Computed values

Crystal, Symmetry, Functional, Result
CuNiCr₂O₈, "P1̄, #2", r2SCAN+U+rVV10, calculated density 4.26 g/cm3; energy relative to the most stable decomposition products -4 meV/atom
Tb₃NS₃, "Pnma, #62", "r2SCAN+rVV10, without spin-orbit coupling, averaged at 300 K, over all directions", average hole effective mass 1.32 m0
AlSiCN, "Pmn2₁, #31", HSE06, net magnetic moment μ 0.0 Bohr magnetons per atom
AgGe₁₂Si₁₆As₃, "P1, #1", r²SCAN, calculated bandgap 0.1 eV